{"formula": "silicon", "case": "Ni_Si, 1 × 10²⁰ cm⁻³ defects in the -1 charge state, 1 unpaired electron each, excluding scattering by free carriers", "xc": "r²SCAN + T-matrix and Boltzmann transport", "remark": "this method missed its lab check on dopants that give free carriers; leaves out scattering by the defect's spin or reorientation; rough, as its electronic state depends on the k-points; sensitive to a small gap between the defect's levels", "lattice thermal conductivity (LTC) at T = 200 K [W m-1 K-1]": 57.1, "lattice thermal conductivity (LTC) at T = 400 K [W m-1 K-1]": 37.8, "lattice thermal conductivity (LTC) at T = 600 K [W m-1 K-1]": 29.2}
{"formula": "monoclinic HfO2", "sg": "P21/c", "case": "Cd on Hf's site, charge -1, spin 1/2, about C1 symmetry, nucleus: O with 3 Hf at 2.13 to 2.20 Å and 1 Cd at 2.35 Å, 2.67 Å from the atom with the most spin", "xc": "DD-PBE0 on HSE06 geometries", "remark": "this charge is never the stable one", "isotropic part of the ¹⁷O hyperfine tensor [MHz]": -4.20, "¹⁷O dipolar hyperfine coupling T (A∥ = a_iso + 2T) [MHz]": -5.52, "¹⁷O NQCC [MHz]": -0.78, "Voronoi atomic spin population ρ [electrons]": 0.030}
{"formula": "fluorinated wurtzite ZnO (10-10) surface with an F coverage of 11.9 nm⁻²", "case": "ligand transfer F* + SiHCl3 → Cl* + SiHFCl2, which hands Cl to a top Zn atom (originally bonded to 4 F and 1 O), simulation cell with a 1.34 nm² cross-section parallel to the surface", "xc": "r²SCAN+rVV10", "remark": "this method missed its lab check on barriers; a higher saddle may lie on the way; the by-product is still bonded; the saddle covers only a later part of the step; the saddle covers only part of the step; the surface is metastable, as it has a lower form", "reverse activation energy from the adsorbed products [eV]": 0.17}
{"formula": "reaction HfHCpN* → HfH(Cp)* + N* on Hf/N-terminated HfN(100)", "xc": "harmonic transition-state theory on rev-vdW-DF2", "remark": "this method missed its lab check on barriers", "lg(k_fwd/s⁻¹) at 200 °C": -17.4, "lg(k_fwd/s⁻¹) at 300 °C": -12.1, "lg(k_fwd/s⁻¹) at 400 °C": -8.4, "log10(k_rev/s⁻¹) at 300 °C, per site at unit coverages": 10.0}
{"formula": "polar orthorhombic (Pca21) Hf0.5Zr0.5O2 with Ba on 6.25% of the cation sites and W on 6.25% of the cation sites", "case": "stress-free, one quasi-random Hf14Zr14Ba2W2O64 cell, uniform polarization reversal with the polar and spacer layers swapping roles", "xc": "r²SCAN+rVV10", "average relative displacement of anions and cations on polarization reversal [angstrom]": 0.536, "path-averaged effective charge of an anion [e]": -1.97}
{"formula": "N-adatom-decorated InN(0001)-(2×2) covered with H apart from the reacting site", "case": "reaction CH3* + H* → CH4(g) (recombinative desorption) at an adatom and the nearest rest atom (N-CH3 and In-H), cell cross-section 1.30 nm² parallel to the surface", "xc": "HSE06-D3(BJ)//r²SCAN+rVV10", "remark": "not checked against measurements; a structure isn't fully relaxed", "energy change of reaction, final state = separated products [eV]": 1.73, "ΔE_des of the gaseous product [eV]": 0.29}
{"formula": "the reactant complex of the gas-phase protolysis Ta(CH3O)(CH3)2Cl2 + CH3OH → Ta(CH3O)2(CH3)Cl2 + CH4", "case": "singlet", "xc": "PW6B95-D3(BJ)//ωB97X-D3(BJ)", "remark": "not checked against measurements", "ΔH(298 K) relative to separated reactants [kJ mol⁻¹]": -30.6}
{"formula": "Ni3Al", "sg": "Pm-3m", "case": "randomly placed Al atoms on Ni sites, 5.8 per 100 lattice sites, or 8% of the Ni sites, begun with parallel moments", "xc": "GGA-PBEsol", "remark": "any ferromagnetism of this host is weak, and may not be real", "average magnitude of the atomic magnetic moments [μB]": 0.01, "largest absolute magnetic moment on any atom [μB]": 0.09}
{"formula": "α-cristobalite SiO2(101) with 4.9 single silanols per nm²", "case": "band of the O-H stretch of OH bonded to Si (one mode per cell) at the reacting site before the step O-MoOCl3* + H2O → O-MoOCl2(OH)* + HCl (earlier: MoOCl4 binds at O-H and loses Cl as HCl), 1.6 nm² cell", "xc": "rev-vdW-DF2", "remark": "not checked against measurements", "per-cell infrared absorption intensity for light polarized normal to the surface [km/mol]": 9.0}
{"formula": "S in-diffusion at Al/Co-terminated CoAl(110)", "case": "1.5 S per nm², inward diffusion, most stable site on the surface to most stable site at 2.15–4.3 Å depth", "xc": "r²SCAN+rVV10 on rescaled rev-vdW-DF2 geometries", "remark": "not checked against measurements; the slab may have a lower magnetic state; the saddle leads to a state with a displaced host atom", "overall electronic energy barrier (w/o ZPVE) [eV]": 8.75}
{"formula": "Ge–O bond cleavage in Ge(OH)3-OGe(OH)3 (a cluster model of GeO2) by OH⁻ in aqueous solution", "case": "4 added explicit waters, c(etchant) = 1 mol/L, along the associative path", "xc": "LC-ωPBE-D3(BJ)/SMD//B3LYP-D4", "remark": "this method missed its lab check", "Gibbs free energy of activation ΔG‡ at 25 °C for the greatest climb from the reactants or any previously reached minimum [kJ mol⁻¹]": 35.9, "log10 of the Eyring rate constant per bond (s⁻¹) at 25 °C and 1 M etchant": 6.5}
{"formula": "CuCl2(001)", "case": "reaction Cu* + 2 Cl* + 2 CH3SH(g) → Cu vacancy + Cu(SCH3)2(g) + 2 HCl(g) at a top Cu atom (originally bonded to 4 Cl), 1.67 nm² cell", "xc": "HSE06-D3(BJ)//r²SCAN+rVV10", "remark": "r2SCAN+rVV10 missed its lab check on which materials etch; a lower magnetic state may exist; its electronic state is in doubt", "ΔE_rxn per atom removed (overall reaction) [eV]": 3.83}
{"formula": "bare Ge(100), with buckled dimers (p(2×2))", "case": "C atom (in C2H6N; bonded to 3 H and N; one of 2 alike) of the adsorbed product of the step ZrCp(NMe2)3 → Zr(C5H5)(NMe2)2* + NMe2*, coverage 0.78 per nm²", "xc": "r²SCAN ΔSCF on r²SCAN+rVV10 geometries", "remark": "its lab check passed, but had no case like this; the product may have lower forms", "C 1s core ionization energy (relative to the vacuum level of the surface with no adsorbate, calibrated using one experimental peak) [eV]": 289.94}
{"formula": "bare Ru(0001) surface", "case": "band of the bend of SiH bonded to three Ru (the lower in wavenumber of 2 such; one mode per cell) at the reacting site after the step SiH3(NiPr2) → SiH3* + NiPr2*, cell covering 1.0 square nanometres", "xc": "r²SCAN+rVV10", "remark": "not checked against measurements; the product may have lower forms", "per-cell infrared absorption intensity for light polarized normal to the surface [km/mol]": 1.5}
{"formula": "splitting of CH3C(CH2)N* into CH3CN* and CH2* on the silicon-terminated (111) face of CoSi2 already carrying 5.4 adsorbed nitrogen atoms per square nanometer", "case": "1.12 nm² of surface per periodic cell", "xc": "optB88-vdW//rev-vdW-DF2", "remark": "the same calculation in rev-vdW-DF2 missed its lab check on clean surfaces' barriers; the layer has a lower arrangement that the search missed; the barrier may be too high, as the path starts above the reactants' lowest state; the surface itself rearranges; may include a further rebuilding of the surface; the layer is metastable", "transition-state destabilization relative to the clean surface, both energies referenced to the gas (positive = less stable) [eV]": -0.05}
{"formula": "acid dissociation [Zr(C2H3O2)2(OH)2(H2O)] ⇌ [Zr(C2H3O2)2(OH)3]⁻ + H⁺ in water", "case": "ligand, in any protonation state: acetate", "xc": "PBE0-D3(BJ)/SMD//B3LYP-D4 with no outer waters and a literature proton hydration energy", "remark": "the same calculation in ωB97M-V/SMD missed its lab check; the method's mean absolute error on like measurements is 4.1 log units", "pK_a at 25 °C": 7.3}
{"formula": "a Si dangling bond (backed by two Si and one Ge) near the interface of HfO2/SiO2 on Si0.75Ge0.25(001) strained to Si", "case": "0.4 Å into the Si0.75Ge0.25 from interface 1, the upper (001) face of Si0.75Ge0.25 against SiO2, total charge 0, reaction: Si• + NH3 → Si-NH2 + H", "xc": "r²SCAN", "remark": "one path at one site in one model; the bonds that change differ from those named; the released atom ends up bonded, not free; only H's modes are counted; not checked against measurements", "zero-point energy correction to the forward activation energy, with hydrogen [eV]": -0.266, "forward-barrier shift from zero-point motion with deuterium [eV]": -0.188, "ΔZPE‡_rev (H) [eV]": -0.105, "ΔZPE of the reverse barrier with deuterium [eV]": -0.074, "change in reaction energy due to zero-point energy, for hydrogen [eV]": -0.161, "ZPE correction to the reaction energy (D) [eV]": -0.114}
{"formula": "a free-standing (101) film of 8 cation layers cut from non-polar orthorhombic (Pbcn) Hf0.5Zr0.5O2", "case": "indexed on a 4.9 × 5.7 × 5.2 Å cell, Hf and Zr in alternate planes, with 2 H2O taken up on each face per 41 Å² cell", "xc": "r²SCAN on r²SCAN+rVV10 geometries", "remark": "the same calculation in r2SCAN+rVV10 missed its lab check; the bare film is only metastable; it may have no barrier to the lower form; only metastable", "E_ads per H2O on the clean slab (negative if exothermic) [eV]": -1.662}
{"formula": "monoclinic zirconia", "sg": "P2_1/c", "case": "Ta_Zr-N_O pair, charge +1, spin 1/2, on the O site with 3 Zr at a mean 2.09 Å, about C1 symmetry, nucleus: Zr with 6 O at 2.06 to 2.25 Å and 1 N at 2.18 Å, 2.18 Å from the atom with the most spin", "xc": "HSE", "remark": "hardly checked against measurements for such a metal; this charge is never the stable one; the isotropic part is numerically unsure by about 3 MHz; the isotropic part lacks core polarization", "isotropic component of the ⁹¹Zr hyperfine tensor [MHz]": 12.3}
{"formula": "freestanding 1LG", "case": "one impact of a neutral 5 eV Cl atom, θ = 0° from the surface normal, impact parameters b1 = 1.10 Å and b2 = 1.11 Å (both top-layer C), T_slab = 0 K, depth = 0 at the topmost host atom, negative above", "xc": "r²SCAN molecular dynamics", "remark": "one trajectory, not a mean", "distance of the incident particle from the nearest target atom 1.3 fs into the simulation [angstrom]": 3.46, "distance of the incident particle from the nearest target atom 12.2 fs into the simulation [angstrom]": 2.86, "distance of the incident particle from the nearest target atom 24.9 fs into the simulation [angstrom]": 2.27, "distance of the incident particle from the nearest target atom 36.4 fs into the simulation [angstrom]": 2.02, "distance of the incident particle from the nearest target atom 54.5 fs into the simulation [angstrom]": 2.29, "distance of the incident particle from the nearest target atom 80.5 fs into the simulation [angstrom]": 3.25}
{"formula": "amorphous In-Ga oxide (In:Ga = 1:5)", "case": "Ga atom (bonded to 4 O; 3.71 Å from the defect) at interstitial H (charge -1; as H on metal; nearest metals Ga at 1.5 Å, Ga at 2.7 Å, Ga at 2.8 Å, Ga at 2.9 Å and Ga at 3.1 Å)", "xc": "r²SCAN", "remark": "not checked against measurements; a learned potential made the glass; usually not the lowest form at this charge; without the cell's charged background, about 0.2 eV higher per unit of positive charge; with the core hole its sign may differ", "initial-state chemical shift of the Ga 1s binding energy from its mean in the defect-free film [eV]": 0.39, "change in the atom's initial-state Ga 1s binding energy on introducing the defect [eV]": -0.09}
{"formula": "gas-phase oxidative addition RhCp(CO) + HBr → RhHCpBr(CO)", "xc": "ωB97X-D3(BJ)", "Rh partial charge in the first reactant (Hirshfeld scheme) [e]": 0.22, "r(Br-H) for the reacting bond of reactant 2 [angstrom]": 1.42, "Br-H Mayer BO (reacting bond, reactant 2)": 0.99, "Hirshfeld partial charge on the Br atom of the second reactant [e]": -0.10}
{"formula": "breakdown of CCCHCHCHCC already adsorbed on rhodium (100) into CCHCHCHCC* and adsorbed C", "xc": "optB88-vdW//rev-vdW-DF2", "remark": "not checked against measurements", "surface reaction energy ΔE, each adsorbate in its own cell [eV]": -0.46}
{"formula": "hexagonal ZnO (P63mc) in which S substitutes for 1.39% of the O (dopant concentration 5.9×10²⁰ cm⁻³)", "case": "periodic dopants in the neutral charge state, lattice vectors of the r2SCAN-relaxed undoped host, spin-orbit effects omitted", "xc": "LAK on r²SCAN geometries", "remark": "not checked against measurements", "change in VBM energy due to doping, with the host atom cores as reference [eV]": 0.024, "Bloch spectral weight of the VB edge [%]": 97, "fraction of the valence band edge state on sulfur [%]": 2.8, "EC(doped) − EC(undoped) with the host cores aligned [eV]": 0.053, "unfolded spectral weight of the conduction band minimum [%]": 99, "CBM weight on S [%]": 0.7}